DFT results

[r²SCAN] Ti_Cu substitution at the (101)[010] STGB in θ-CuAl2, solute coverage 1.08 atoms/nm² (remark: a lower structure of the clean boundary exists): minimum Ti–Al separation = 2.56 Å, minimum Ti–Cu separation = 3.00 Å, segregation-induced normal expansion of the grain boundary, relative to the undecorated boundary = 0.15 Å
[r²SCAN] Ti substituting for Ni at the Σ3 (112)[1-10] symmetric tilt grain boundary in CsCl-type NiAl, 4.98 solute atoms per nm²: minimum Ti–Al separation = 2.45 Å, minimum Ti–Ni separation = 2.73 Å, Bader partial charge on the Ti solute = 0.63 e, segregation-induced normal expansion of the grain boundary, relative to the undecorated boundary = 0.26 Å
[r²SCAN] TiAl intermetallic (P4/mmm), L10 structure, in tension along [001], other stresses relaxed (remark: past the first instability in r2SCAN): minimum Ti–Al distance at maximum stress among atoms that are neighbors in the unstrained crystal = 3.37 Å, largest separation of initially neighbouring titanium and aluminum atoms at the highest stress reached = 3.37 Å, shortest Ti–Ti bond length at peak stress among bonds present in the unstrained crystal = 2.66 Å, maximum Ti-Ti distance at maximum stress among pairs that are neighbors at zero strain = 2.66 Å, shortest Al–Al bond length at peak stress among bonds present in the unstrained crystal = 2.66 Å, maximum Al-Al distance at maximum stress among pairs that are neighbors at zero strain = 2.66 Å